Relaxed structures from a DFT study of interstitial Ta in Ge4SeS3 (P-1)

They can include metastable forms and reference structures, such as a clean host or a free molecule. Learned potentials proposed many of the starting structures, and made any amorphous part.

A periodic cell (Ge32S24Se8Ta, charge +5), relaxed in r2SCAN+rVV10 with forces of up to 0.12 eV/Å left:
65
Lattice="2.3529 -11.3034 -0.0003 -11.5463 -0.0593 -0.0006 -3.515 2.8268 -10.6645" pbc="T T T"
Ge -1.527 -7.654 -10.286
Ge -10.177 -4.033 -10.317
Ge -6.782 -7.4 -9.362
Ge -2.32 -1.724 -9.361
Ge -4.55 -4.571 -9.273
Ge -7.886 -1.734 -9.347
Ge -11.484 0.893 -9.321
Ge -5.666 0.912 -9.291
S -3.503 -7.966 -9.192
S -10.304 -2.052 -9.219
Ta -11.037 -6.303 -9.102
S -6.942 -5.003 -9.053
S -12.864 -4.935 -9.104
S -13.878 0.637 -9.062
S -4.667 -2.167 -9.005
S -8.034 0.627 -9.026
S -9.18 -7.954 -8.9
S -9.889 -5.193 -7.162
Se -0.533 -7.613 -7.026
S -10.886 0.52 -6.973
Se -6.263 -7.845 -6.892
S -4.114 -5 -6.907
Se -7.557 -2.193 -6.864
Se -1.778 -2.009 -6.876
S -5.151 0.675 -6.937
Ge -3.75 -7.391 -6.707
Ge -7.474 -4.733 -6.736
Ge -10.781 -1.892 -6.723
Ge -8.51 0.927 -6.668
Ge -2.772 1.088 -6.714
Ge -5.022 -1.744 -6.625
Ge -9.683 -7.43 -6.416
Ge -1.859 -4.454 -6.288
Ge -8.783 -1.177 -4.055
Ge -4.097 -9.564 -4.012
Ge -5.374 -3.836 -4
Ge -3.127 -1.036 -3.989
Ge -1.928 -6.748 -3.858
Ge -11.096 -3.893 -3.864
Ge -9.848 -9.543 -3.828
Ge -7.67 -6.825 -3.834
Se -5.19 -6.406 -3.685
S -2.963 -3.477 -3.743
Se -6.315 -0.759 -3.688
Se -12.118 -0.737 -3.684
S -1.752 -9.134 -3.591
S -8.711 -3.572 -3.618
Se -10.988 -6.39 -3.479
S -7.505 -9.188 -3.325
S -5.752 -3.548 -1.612
S -3.462 -0.704 -1.598
S -4.575 -9.201 -1.514
S 1.073 -9.169 -1.451
S -2.419 -6.274 -1.464
S -0.078 -3.423 -1.463
S -9.218 -0.727 -1.529
S -8.106 -6.254 -1.445
Ge -4.665 -6.828 -1.332
Ge -8.152 -3.754 -1.267
Ge -2.558 -3.784 -1.312
Ge -11.536 -1.162 -1.338
Ge -1.363 -9.633 -1.23
Ge -5.803 -1.156 -1.176
Ge -6.823 -9.721 -1.144
Ge 1.058 -6.721 -0.922

A periodic cell (Ge32S24Se8Ta, charge +5), relaxed in r2SCAN+rVV10 with forces of up to 0.24 eV/Å left:
65
Lattice="2.3529 -11.3034 -0.0003 -11.5463 -0.0593 -0.0006 -3.515 2.8268 -10.6645" pbc="T T T"
Ge -11.767 -1.132 -10.578
Ge -6.854 -7.563 -9.505
Ge -1.208 -7.341 -9.501
Ge -10.416 -4.678 -9.47
Ge -4.46 -4.61 -9.464
Ge -8.052 -1.628 -9.541
Ge -5.822 1.134 -9.403
S -9.279 -7.981 -9.202
S -6.892 -5.058 -9.239
S -4.574 -2.14 -9.196
Ge -2.373 -1.457 -9.194
S -3.576 -7.76 -9.086
S -12.786 -4.96 -9.094
S -8.218 0.728 -9.066
Ge -11.822 1.024 -9.145
S -10.428 -2.213 -9.027
S -14.125 0.787 -8.891
S -9.791 -5.032 -7.155
Se -7.579 -2.16 -7.069
Se -0.713 -7.642 -6.952
S -3.937 -5.02 -6.968
S -11.055 0.67 -6.99
S -5.372 0.724 -6.979
Se -6.371 -7.81 -6.916
Ge -7.437 -4.659 -6.889
Se -1.848 -2.061 -6.903
Ge -9.74 -7.424 -6.773
Ge -5.125 -1.661 -6.773
Ge -3.814 -7.479 -6.688
Ge -1.522 -4.622 -6.715
Ge -8.607 0.954 -6.691
Ge -10.944 -1.678 -6.491
Ge -3.059 1.177 -6.419
Ge -4.907 -3.959 -4.899
Ge -7.628 -7.16 -4.534
Ge -9.937 -9.539 -3.985
Ge -4.188 -9.461 -3.969
Ge -2.021 -6.769 -3.964
Ge -11.23 -3.922 -3.967
Ge -3.171 -1.088 -3.955
Ge -8.884 -1.046 -3.905
S -7.487 -9.413 -3.76
Se -11.059 -6.391 -3.804
S -8.644 -3.603 -3.826
S -2.796 -3.52 -3.825
Se -12.221 -0.738 -3.792
Se -6.418 -0.699 -3.779
S -1.794 -9.161 -3.715
Se -5.45 -6.14 -3.574
Ta -7.272 -4.678 -2.341
S -8.2 -6.69 -1.669
S -4.599 -9.229 -1.565
S 1.09 -9.134 -1.623
S -2.283 -6.34 -1.576
S -0.026 -3.485 -1.621
S -9.284 -0.796 -1.556
S -3.524 -0.637 -1.588
S -5.58 -3.34 -1.537
Ge -1.259 -9.541 -1.367
Ge -2.445 -3.914 -1.395
Ge -7.009 -9.644 -1.326
Ge 0.934 -6.743 -1.33
Ge -0.135 -1.075 -1.306
Ge -5.896 -0.94 -1.289
Ge -4.501 -6.935 -0.804

A periodic cell (Ge32S24Se8Ta, charge +1), relaxed in r2SCAN+rVV10 with forces of up to 0.11 eV/Å left:
65
Lattice="2.3529 -11.3034 -0.0003 -11.5463 -0.0593 -0.0006 -3.515 2.8268 -10.6645" pbc="T T T"
Ge -10.336 -5.888 -9.73
Ge -6.943 -1.653 -9.464
Ge -2.349 -1.633 -9.522
Ge -12.577 -7.187 -9.448
Ge -6.039 0.874 -9.373
Ge -11.595 1.01 -9.402
Ge -6.452 -7.782 -9.292
Ge -4.085 -5.003 -9.257
S -1.536 -4.806 -9.154
S -10.427 -2.196 -9.174
S -3.719 -7.683 -9.102
Ta -8.716 -3.758 -9.111
S -14.012 0.717 -9.147
S -8.409 0.959 -9.094
S -9.06 -7.858 -9.02
S -6.762 -5.142 -8.975
S -4.636 -2.402 -9.008
Se -0.618 -7.653 -6.978
S -9.558 -4.956 -7.007
Se -7.584 -2.268 -6.995
Se -1.86 -2.036 -7.011
S -5.297 0.603 -7.042
S -11.122 0.687 -7.027
S -3.985 -5.045 -6.825
Ge -1.61 -4.569 -6.776
Ge -10.91 -1.704 -6.796
Ge -2.916 1.096 -6.785
Se -6.387 -7.777 -6.734
Ge -3.797 -7.482 -6.744
Ge -9.604 -7.43 -6.69
Ge -5.013 -1.782 -6.682
Ge -8.715 0.965 -6.74
Ge -7.18 -4.815 -6.6
Ge -4.016 -9.521 -4.153
Ge -1.901 -6.771 -4.07
Ge -9.937 -9.488 -4.006
Ge -11.124 -3.797 -3.961
Ge -3.122 -1.048 -3.997
Ge -7.684 -6.695 -3.856
Ge -5.386 -3.829 -3.883
Ge -8.894 -1.081 -3.947
S -1.657 -9.168 -3.755
Se -10.973 -6.316 -3.776
Se -12.153 -0.698 -3.777
Se -6.368 -0.742 -3.775
S -7.518 -9.12 -3.655
S -2.984 -3.48 -3.733
S -8.751 -3.463 -3.592
Se -5.204 -6.334 -3.446
S -4.436 -9.209 -1.707
S 1.18 -9.091 -1.65
S -2.272 -6.358 -1.642
S -0.101 -3.417 -1.579
S -3.479 -0.659 -1.627
S -9.276 -0.615 -1.556
Ge -6.767 -9.584 -1.499
S -8.135 -6.326 -1.54
S -5.8 -3.476 -1.543
Ge -1.207 -9.528 -1.357
Ge -2.453 -3.912 -1.449
Ge 1.041 -6.672 -1.269
Ge -8.193 -3.901 -1.251
Ge -5.861 -1.055 -1.268
Ge -0.208 -0.949 -1.22
Ge -4.504 -6.899 -1.116

A periodic cell (Ge32S24Se8Ta, charge +1), relaxed in r2SCAN+rVV10 with forces of up to 0.22 eV/Å left:
65
Lattice="2.3529 -11.3034 -0.0003 -11.5463 -0.0593 -0.0006 -3.515 2.8268 -10.6645" pbc="T T T"
Ge -7.042 -7.413 -9.465
Ge -13.815 -1.639 -9.476
Ge -1.097 -7.377 -9.41
Ge -10.265 -4.558 -9.391
Ge -7.933 -1.803 -9.387
Ge -5.791 1.05 -9.351
S -3.527 -7.789 -9.254
S -12.697 -4.982 -9.257
Ge -4.592 -4.588 -9.328
Ge -11.711 1.173 -9.301
S -4.602 -2.132 -9.171
S -7.031 -5.004 -9.094
S -10.323 -2.132 -9.138
S -8.166 0.592 -9.089
S -9.4 -7.721 -8.958
S -14.082 0.714 -8.892
Se -6.361 -7.884 -6.956
Ge -3.903 -7.748 -6.952
Se -1.614 -2.101 -6.977
S -11.065 0.717 -7.004
S -10.32 -4.785 -6.943
S -4.566 -4.515 -6.862
Ge -1.245 -4.522 -6.924
Se -7.358 -2.217 -6.881
S -5.576 1.154 -6.887
Se -0.963 -7.477 -6.784
Ge -4.819 -2.002 -6.766
Ge -10.699 -1.648 -6.775
Ge -7.112 -4.73 -6.683
Ge -8.696 0.914 -6.717
Ge -9.922 -7.118 -6.551
Ge -3.222 1.155 -6.486
Ta -2.881 -5.888 -5.547
Ge -7.571 -6.853 -4.076
Ge -3.001 -1.256 -4.138
Ge -9.865 -9.598 -3.987
Ge -8.813 -1.173 -3.977
Ge -4.075 -9.547 -3.95
Ge -11.026 -3.945 -3.94
Ge -5.335 -3.883 -3.932
S -2.865 -3.845 -3.874
Se -4.976 -6.42 -3.819
Se -12.07 -0.834 -3.793
Se -6.303 -0.762 -3.751
S -7.48 -9.238 -3.705
Ge -1.611 -6.963 -3.669
Se -10.735 -6.497 -3.666
S -8.657 -3.576 -3.654
S -1.633 -9.304 -3.629
S -3.408 -0.846 -1.693
S -4.575 -9.217 -1.58
S 1.257 -9.247 -1.587
S -7.881 -6.416 -1.619
S -5.72 -3.561 -1.597
S 0 -3.529 -1.587
S -9.258 -0.716 -1.586
S -2.136 -6.476 -1.45
Ge -2.359 -4.027 -1.4
Ge -1.128 -9.762 -1.273
Ge -7.01 -9.606 -1.326
Ge -4.577 -6.825 -1.265
Ge -8.106 -3.995 -1.298
Ge -5.792 -1.154 -1.274
Ge -11.639 -1.149 -1.282
Ge -10.241 -6.873 -1.171

A periodic cell (Ge32S24Se8Ta, charge +1, atomic moments summing to 1.2 μB), relaxed in r2SCAN+rVV10 with forces of up to 0.14 eV/Å left:
65
Lattice="2.3529 -11.3034 -0.0003 -11.5463 -0.0593 -0.0006 -3.515 2.8268 -10.6645" pbc="T T T"
Ge -10.461 -5.535 -9.755
Ge -7.034 -1.544 -9.464
Ge -1.227 -7.442 -9.423
Ge -13.735 -1.816 -9.44
Ge -5.93 0.884 -9.377
Ge -6.68 -7.737 -9.341
Ge -4.284 -4.777 -9.278
Ge -11.456 0.926 -9.336
S -12.771 -5.075 -9.19
S -9.12 -7.905 -9.111
S -3.572 -7.767 -9.087
Ta -8.716 -3.629 -9.128
S -10.566 -2.113 -9.144
S -13.886 0.594 -9.119
S -8.326 0.926 -9.103
S -6.752 -5.111 -9.023
S -4.593 -2.353 -9.043
S -9.54 -4.945 -7.071
Se -0.569 -7.76 -6.961
Se -7.595 -2.234 -7.007
S -5.217 0.571 -7.04
S -11.059 0.706 -6.963
S -3.875 -5.04 -6.908
Se -1.805 -2.117 -6.938
Se -6.343 -7.747 -6.795
Ge -9.559 -7.459 -6.785
Ge -1.491 -4.635 -6.772
Ge -10.823 -1.711 -6.796
Ge -2.829 0.995 -6.765
Ge -3.771 -7.467 -6.731
Ge -4.989 -1.807 -6.701
Ge -8.643 0.985 -6.749
Ge -7.182 -4.772 -6.618
Ge -4.096 -9.499 -4.066
Ge -9.976 -9.5 -3.999
Ge -1.913 -6.778 -4.049
Ge -11.136 -3.82 -3.967
Ge -3.122 -1.057 -3.989
Ge -7.723 -6.676 -3.895
Ge -5.38 -3.809 -3.901
Ge -8.924 -1.037 -3.944
Se -10.981 -6.35 -3.762
Se -12.161 -0.717 -3.757
S -1.733 -9.163 -3.696
S -7.579 -9.099 -3.684
S -2.982 -3.484 -3.729
Se -6.399 -0.709 -3.749
S -8.768 -3.429 -3.618
Se -5.23 -6.313 -3.481
S -4.576 -9.164 -1.62
S 1.167 -9.121 -1.624
S -8.156 -6.284 -1.576
S -2.305 -6.34 -1.633
S -5.814 -3.471 -1.561
S -0.082 -3.458 -1.587
S -3.493 -0.66 -1.615
Ge -6.944 -9.534 -1.459
S -9.319 -0.585 -1.544
Ge -2.449 -3.893 -1.437
Ge -1.222 -9.539 -1.314
Ge 1.034 -6.695 -1.255
Ge -8.216 -3.862 -1.275
Ge -5.863 -1.06 -1.252
Ge -0.199 -1.007 -1.225
Ge -4.556 -6.836 -1.135

A periodic cell (Ge32S24Se8Ta, atomic moments summing to 0.5 μB), relaxed in r2SCAN+rVV10 with forces of up to 0.20 eV/Å left:
65
Lattice="2.3529 -11.3034 -0.0003 -11.5463 -0.0593 -0.0006 -3.515 2.8268 -10.6645" pbc="T T T"
Ta -9.287 -3.075 -10.506
Ge -7.244 -7.121 -9.66
Ge -4.857 -4.302 -9.624
Ge -1.134 -7.479 -9.428
Ge -13.432 -1.896 -9.376
Ge -5.57 1.13 -9.358
S -7.497 -4.543 -9.311
Ge -11.24 0.767 -9.281
S -3.499 -7.786 -9.178
S -9.573 -7.306 -9.178
Ge -7.639 -1.64 -9.168
S -12.707 -5.146 -9.07
Ge -10.344 -4.958 -9.136
S -5.155 -1.985 -9.136
S -10.903 -1.731 -9.069
S -13.653 0.502 -9.099
S -7.93 0.697 -9.081
S -4.175 -4.893 -7.242
Se -6.519 -7.659 -7.147
S -5.054 0.651 -6.966
Se -0.624 -7.85 -6.917
Ge -4.017 -7.26 -6.88
S -10.905 0.733 -6.874
S -9.938 -4.912 -6.821
Ge -7.521 -4.56 -6.776
Se -1.897 -2.148 -6.844
Ge -9.693 -7.352 -6.692
Ge -1.831 -4.676 -6.699
Se -7.696 -2.014 -6.727
Ge -5.072 -1.762 -6.687
Ge -2.656 0.933 -6.718
Ge -8.556 1.182 -6.673
Ge -10.863 -1.71 -6.541
Ge -3.898 -9.741 -4.124
Ge -1.652 -6.895 -4.117
Ge -9.873 -9.532 -3.954
Se -5.018 -6.48 -3.997
Ge -7.567 -6.742 -3.944
Ge -11.098 -3.926 -3.911
Ge -5.284 -3.947 -3.925
Ge -8.797 -1.083 -3.858
Ge -3.067 -1.114 -3.917
S -1.558 -9.297 -3.701
S -7.474 -9.134 -3.711
Se -10.745 -6.454 -3.65
S -2.918 -3.55 -3.693
Se -12.076 -0.776 -3.733
S -8.716 -3.5 -3.627
Se -6.242 -0.907 -3.599
S -4.463 -9.305 -1.744
Ge -4.448 -6.964 -1.664
S -2.157 -6.417 -1.728
S 1.273 -9.202 -1.559
S 0.006 -3.553 -1.553
S -7.791 -6.295 -1.451
S -9.195 -0.671 -1.515
S -3.362 -0.733 -1.523
Ge -6.916 -9.535 -1.359
Ge -2.408 -3.97 -1.363
S -5.711 -3.804 -1.433
Ge -1.139 -9.612 -1.296
Ge -8.195 -3.884 -1.305
Ge -11.569 -1.177 -1.209
Ge -10.326 -6.865 -1.052
Ge -5.716 -1.225 -0.986

A periodic cell (Ge32S24Se8Ta, atomic moments summing to 0.6 μB), relaxed in r2SCAN+rVV10:
65
Lattice="2.3529 -11.3034 -0.0003 -11.5463 -0.0593 -0.0006 -3.515 2.8268 -10.6645" pbc="T T T"
Ge -1.318 -7.272 -9.896
Ge -10.455 -4.363 -9.754
Ge -13.769 -1.77 -9.404
Ge -7.962 -1.753 -9.411
Ge -5.648 1.029 -9.366
Ge -6.875 -7.451 -9.305
Ge -4.557 -4.638 -9.32
Ge -11.43 1.175 -9.262
S -12.828 -4.921 -9.234
S -10.396 -1.995 -9.186
S -3.542 -7.884 -9.121
S -13.796 0.658 -9.056
S -6.938 -5.032 -8.994
S -4.601 -2.213 -9.045
S -8.018 0.638 -9.036
S -9.217 -7.795 -8.69
S -9.992 -4.59 -7.11
Se -0.833 -7.646 -7.022
S -5.086 0.629 -6.988
Se -6.233 -7.811 -6.854
S -3.934 -5.076 -6.946
Ge -1.679 -4.552 -6.922
Se -7.484 -2.159 -6.904
Se -1.682 -2.112 -6.919
S -10.814 0.562 -6.945
Ge -10.611 -1.98 -6.783
Ge -3.64 -7.506 -6.679
Ge -7.608 -4.737 -6.659
Ge -4.976 -1.775 -6.673
Ge -2.735 1.174 -6.722
Ge -8.404 0.981 -6.631
Ge -9.319 -7.531 -6.256
Ta -11.333 -5.891 -5.628
Ge -9.601 -9.727 -4.975
Ge -2.085 -6.838 -4.09
Ge -4.075 -9.565 -3.97
Ge -7.758 -6.935 -4.012
Ge -5.405 -3.929 -3.959
Ge -2.975 -1.179 -3.954
Se -11.902 -1.309 -3.865
Ge -8.781 -1.157 -3.942
S -7.408 -9.283 -3.773
Ge -11.172 -3.765 -3.825
S -1.728 -9.189 -3.669
Se -5.194 -6.441 -3.749
S -3.03 -3.565 -3.658
Se -6.265 -0.795 -3.732
Se -10.642 -7.049 -3.567
S -8.795 -3.565 -3.619
S -2.311 -6.375 -1.688
S -4.603 -9.246 -1.587
S -5.817 -3.591 -1.589
S -9.181 -0.745 -1.564
S -3.379 -0.738 -1.594
S -0.041 -3.681 -1.517
Ge -7.019 -9.63 -1.426
S 1.195 -9.279 -1.359
S -8.049 -6.39 -1.387
Ge -1.199 -9.617 -1.259
Ge -4.671 -6.845 -1.285
Ge -2.49 -4 -1.313
Ge -11.562 -1.253 -1.32
Ge -8.215 -3.953 -1.229
Ge -5.78 -1.166 -1.241
Ge 1.124 -6.878 -0.964

A periodic cell (Ge32S24Se8Ta, charge -1), relaxed in r2SCAN+rVV10 with forces of up to 0.20 eV/Å left:
65
Lattice="2.3529 -11.3034 -0.0003 -11.5463 -0.0593 -0.0006 -3.515 2.8268 -10.6645" pbc="T T T"
Ge -5.655 1.594 -10.414
Ge -8.471 -1.965 -10.347
Ge -2.353 -1.673 -9.506
Ge -1.093 -7.335 -9.383
Ge -4.646 -4.582 -9.428
Ge -6.659 -7.77 -9.331
Ge -10.344 -4.617 -9.334
Ta -6.597 -0.549 -9.266
S -6.959 -5.007 -9.152
Ge -11.389 0.854 -9.22
S -9.107 -8.019 -9.08
S -3.47 -7.677 -9.139
S -10.526 -2.247 -9.073
S -4.745 -2.113 -9.072
S -13.958 0.638 -9.12
S -12.708 -5.019 -9.044
S -8.56 0.992 -8.925
S -5.397 0.579 -7.214
Se -7.606 -1.948 -7.138
S -9.746 -5.051 -7.016
S -4.017 -5.001 -7.009
Se -0.586 -7.786 -6.918
Ge -7.378 -4.55 -6.858
Se -1.848 -2.126 -6.933
Se -6.424 -7.644 -6.781
S -11.19 0.608 -6.824
Ge -2.979 0.957 -6.823
Ge -9.577 -7.471 -6.741
Ge -3.895 -7.395 -6.685
Ge -1.678 -4.626 -6.682
Ge -10.89 -1.798 -6.654
Ge -8.765 1.045 -6.578
Ge -5.228 -1.659 -6.468
Ge -4.039 -9.657 -4.049
Ge -8.738 -1.218 -3.977
Ge -9.806 -9.594 -3.909
Ge -7.61 -6.883 -3.871
Ge -1.932 -6.736 -3.891
Ge -11.095 -3.895 -3.905
Se -6.147 -0.923 -3.879
Ge -5.303 -3.978 -3.778
Ge -2.983 -1.12 -3.846
S -1.675 -9.136 -3.691
Se -10.976 -6.412 -3.691
S -8.714 -3.635 -3.679
S -7.435 -9.277 -3.565
Se -12.038 -0.794 -3.557
Se -5.134 -6.464 -3.519
S -2.936 -3.508 -3.341
S -4.321 -9.652 -1.679
S 1.21 -9.148 -1.558
S -8.717 -0.936 -1.616
S -3.544 -0.532 -1.563
S -8.081 -6.42 -1.533
S -2.322 -6.315 -1.459
S -5.919 -3.52 -1.481
S -0.014 -3.474 -1.479
Ge -1.203 -9.414 -1.31
Ge -8.3 -4.005 -1.273
Ge -6.236 -0.787 -1.258
Ge -6.687 -9.865 -1.246
Ge -10.439 -6.813 -1.194
Ge -2.283 -4.004 -1.099
Ge -11.462 -1.036 -0.996
Ge -4.729 -6.999 -0.937

A periodic cell (Ge32S24Se8Ta, charge -1, atomic moments summing to 1.2 μB), relaxed in r2SCAN+rVV10 with forces of up to 0.14 eV/Å left:
65
Lattice="2.3529 -11.3034 -0.0003 -11.5463 -0.0593 -0.0006 -3.515 2.8268 -10.6645" pbc="T T T"
Ge -5.701 1.599 -10.456
Ge -8.48 -1.894 -10.424
Ge -1.081 -7.365 -9.382
Ge -4.61 -4.597 -9.435
Ge -2.316 -1.688 -9.439
Ge -6.692 -7.737 -9.314
Ge -10.3 -4.68 -9.346
Ta -6.558 -0.558 -9.29
S -3.469 -7.7 -9.177
Ge -11.38 0.857 -9.209
S -9.128 -8.023 -9.062
S -12.681 -5.04 -9.065
S -6.93 -5.023 -9.145
S -10.45 -2.293 -9.133
S -13.927 0.626 -9.082
S -4.652 -2.177 -8.939
S -8.492 0.972 -8.873
S -5.341 0.542 -7.163
Se -7.541 -1.989 -7.117
S -9.73 -5.061 -7.012
S -3.976 -5.042 -7.027
Se -0.601 -7.795 -6.911
Se -1.747 -2.154 -6.919
Se -6.423 -7.65 -6.774
Ge -7.349 -4.563 -6.846
S -11.122 0.591 -6.816
Ge -2.978 0.944 -6.78
Ge -9.589 -7.476 -6.724
Ge -3.88 -7.435 -6.717
Ge -1.629 -4.664 -6.702
Ge -10.782 -1.802 -6.683
Ge -8.702 1.057 -6.546
Ge -5.162 -1.704 -6.393
Ge -4.09 -9.614 -4.01
Ge -8.764 -1.199 -3.968
Ge -9.819 -9.592 -3.931
Ge -7.639 -6.891 -3.87
Ge -1.953 -6.728 -3.901
Ge -11.126 -3.881 -3.917
Ge -3.034 -1.098 -3.85
Se -6.197 -0.874 -3.858
Ge -5.347 -3.92 -3.799
S -1.708 -9.119 -3.696
Se -11.003 -6.397 -3.684
S -8.742 -3.627 -3.694
S -7.445 -9.284 -3.556
Se -12.086 -0.79 -3.569
Se -5.164 -6.412 -3.549
S -2.978 -3.486 -3.338
S -4.361 -9.639 -1.633
S 1.184 -9.147 -1.581
S -8.747 -0.938 -1.595
S -3.591 -0.483 -1.58
S -8.09 -6.422 -1.537
S -2.342 -6.316 -1.471
S -6.008 -3.478 -1.517
S -0.031 -3.452 -1.496
Ge -1.232 -9.387 -1.329
Ge -8.354 -3.998 -1.305
Ge -6.281 -0.773 -1.251
Ge -6.73 -9.869 -1.229
Ge -10.441 -6.821 -1.194
Ge -2.278 -4.003 -1.113
Ge -4.738 -6.934 -1.021
Ge -11.519 -1.011 -1.042

A periodic cell (Ge32S24Se8Ta, charge -2, atomic moments summing to 0.7 μB), relaxed in r2SCAN+rVV10 with forces of up to 0.14 eV/Å left:
65
Lattice="2.3529 -11.3034 -0.0003 -11.5463 -0.0593 -0.0006 -3.515 2.8268 -10.6645" pbc="T T T"
Ge -5.7 1.587 -10.46
Ge -8.436 -1.853 -10.422
Ge -1.078 -7.316 -9.383
Ge -4.612 -4.551 -9.425
Ge -2.321 -1.665 -9.437
Ge -6.617 -7.813 -9.306
Ge -10.318 -4.58 -9.339
Ta -6.574 -0.529 -9.296
Ge -11.341 0.855 -9.189
S -9.075 -8.019 -9.06
S -3.454 -7.665 -9.145
S -6.919 -4.975 -9.144
S -10.498 -2.22 -9.062
S -13.921 0.645 -9.079
S -12.684 -4.994 -9.043
S -4.681 -2.13 -8.962
S -8.535 1.007 -8.849
S -5.33 0.578 -7.17
Se -7.559 -1.931 -7.111
S -9.718 -5.031 -7.023
S -3.97 -4.997 -6.994
Se -0.558 -7.767 -6.916
Ge -7.347 -4.505 -6.857
Se -1.798 -2.121 -6.881
Se -6.39 -7.616 -6.756
S -11.139 0.612 -6.788
Ge -2.956 0.969 -6.788
Ge -9.548 -7.447 -6.736
Ge -3.849 -7.389 -6.7
Ge -1.633 -4.625 -6.673
Ge -10.829 -1.8 -6.654
Ge -8.716 1.079 -6.513
Ge -5.162 -1.673 -6.419
Ge -4.064 -9.604 -4.019
Ge -8.741 -1.178 -3.963
Ge -9.818 -9.563 -3.894
Ge -7.603 -6.856 -3.85
Ge -1.926 -6.701 -3.887
Ge -11.089 -3.852 -3.903
Ge -3.016 -1.098 -3.862
Se -6.17 -0.864 -3.856
Ge -5.312 -3.93 -3.797
S -1.688 -9.098 -3.692
Se -10.964 -6.378 -3.7
S -8.708 -3.603 -3.687
S -7.445 -9.252 -3.53
Se -5.129 -6.418 -3.501
Se -12.069 -0.764 -3.546
S -2.952 -3.473 -3.306
S -4.338 -9.623 -1.642
S 1.193 -9.105 -1.552
S -8.717 -0.915 -1.59
S -3.567 -0.471 -1.596
S -8.082 -6.387 -1.522
S -2.281 -6.306 -1.471
S -5.969 -3.46 -1.523
S 0.005 -3.443 -1.492
Ge -1.231 -9.369 -1.314
Ge -8.329 -3.963 -1.283
Ge -6.705 -9.853 -1.209
Ge -10.449 -6.769 -1.198
Ge -6.25 -0.746 -1.246
Ge -2.287 -3.98 -1.05
Ge -11.506 -1.023 -1.02
Ge -4.699 -6.925 -0.929

A periodic cell (Ge32S24Se8Ta, charge +1), relaxed in r2SCAN+rVV10 with forces of up to 0.16 eV/Å left:
65
Lattice="2.3529 -11.3034 -0.0003 -11.5463 -0.0593 -0.0006 -3.515 2.8268 -10.6645" pbc="T T T"
Ge -5.724 1.659 -10.429
Ge -8.457 -1.974 -10.345
Ge -2.321 -1.689 -9.458
Ge -12.589 -7.414 -9.394
Ge -4.597 -4.661 -9.416
Ge -6.81 -7.619 -9.333
Ge -10.286 -4.691 -9.322
S -3.449 -7.675 -9.196
Ta -6.494 -0.509 -9.213
Ge -11.477 0.914 -9.243
S -6.932 -5.065 -9.136
S -12.667 -5.038 -9.06
S -10.429 -2.293 -9.113
S -13.95 0.635 -9.098
S -9.205 -7.968 -9.043
S -4.693 -2.169 -8.963
S -8.415 0.899 -8.912
S -5.361 0.534 -7.156
Se -7.547 -2.013 -7.122
S -9.732 -5.053 -6.978
S -3.991 -5.058 -7.031
Se -0.621 -7.792 -6.91
Se -1.797 -2.147 -6.943
S -11.152 0.61 -6.859
Se -6.429 -7.708 -6.816
Ge -7.355 -4.603 -6.811
Ge -2.96 0.962 -6.774
Ge -9.616 -7.467 -6.673
Ge -3.889 -7.458 -6.711
Ge -1.634 -4.663 -6.707
Ge -10.844 -1.776 -6.648
Ge -8.758 1.013 -6.564
Ge -5.219 -1.7 -6.333
Ge -4.088 -9.598 -4.001
Ge -8.796 -1.215 -3.95
Ge -9.805 -9.582 -3.946
Ge -7.634 -6.865 -3.899
Ge -1.935 -6.725 -3.913
Ge -11.08 -3.912 -3.939
Ge -3.015 -1.092 -3.851
Ge -5.328 -3.92 -3.782
Se -6.228 -0.868 -3.845
S -1.701 -9.123 -3.686
Se -10.986 -6.415 -3.682
S -8.701 -3.623 -3.653
S -7.429 -9.263 -3.585
Se -5.146 -6.409 -3.596
Se -12.069 -0.802 -3.626
S -2.945 -3.478 -3.375
S -4.351 -9.628 -1.622
S 1.201 -9.158 -1.591
S -8.866 -0.9 -1.573
S -8.052 -6.425 -1.549
S -2.355 -6.291 -1.459
S -5.915 -3.496 -1.472
S -0.009 -3.487 -1.491
S -3.596 -0.502 -1.531
Ge -1.198 -9.368 -1.333
Ge -8.279 -4.024 -1.27
Ge -6.731 -9.793 -1.249
Ge -10.403 -6.829 -1.199
Ge -2.26 -3.983 -1.178
Ge -6.27 -0.789 -1.247
Ge -4.721 -6.947 -1.08
Ge -11.504 -1.083 -1.106
